Computed values

Q: What does GGA-PBEsol give for a step kink (step edge ∥ [1-11]) on the (110) surface of AlNi (space group Pm-3m) (unreconstructed, obtained from the kinked (6 5 -2) surface (d_kink = 8.3 Å, L_terrace = 7.7 Å), the kink variant short of 0.5 Al atoms compared with bulk and terrace stoichiometry)?
A: The kink relaxation energy (unrelaxed minus relaxed) is 124 meV and the number of extra broken bonds per kink relative to the straight step (2.98 Å cutoff) is 1.33.